- pristine W(110), surface W atom (bonded to 10 W, and to Zn of the adsorbate; level with the adsorbate-free surface's top heavy atom; one of 3 alike) beside reacted ZnEt2 (split into C2H5Zn (on W) and C2H5 (on W)), coverage 0.88 per nm²: r2SCAN ΔSCF on r2SCAN+rVV10 geometries (remark: its lab check passed, but had no case like this; other products may be lower) core-level W 4f7/2 binding energy (from the Fermi level, calibrated to one measured line) 31.08 eV, core-level W 4f7/2 binding-energy shift (relative to the substrate's own line) -0.32 eV, initial-state part of the W 4f7/2 shift (relative to the substrate's own line) -0.22 eV, final-state (screening) part of the W 4f7/2 shift (relative to the substrate's own line) -0.10 eV